Simulation summary

DD-RSH-CAM gives silicon-site calcium in zinc-blende GeSi a distance from the Ca atom to its nearest neighbour, Ge (charge -2) of 2.77 Å and a displacement of the Ca atom from the lattice site (charge -2) of 1.15 Å.